- RbLi2SbS4 (I-42m), start: r²SCAN: G0W0 from r2SCAN min. Eg^dir (G0W0, r2SCAN start) 4.24 eV, ΔEg (direct minus fundamental, G0W0 from r²SCAN) 0.02 eV
- monoclinic Ba2H2B2O5(OH)2 (C2, #5): r2SCAN+rVV10 net spin moment 0.00 μB per atom
- tetragonal MnTi3N4 (I4/mmm, #139): r²SCAN (remark: the magnetic order is undecided) maximum local magnetic moment 3.34 Bohr magnetons, saturation magnetisation μ_0M_s 0.53 T, magnitude of the spin polarization at the Fermi level 1 %, energy gain of the FM state over the most stable alternative spin configuration 3 meV per magnetic atom
- tetragonal Mn4FeIr (P4/mmm, #123): r²SCAN E_form -0.17 eV atom⁻¹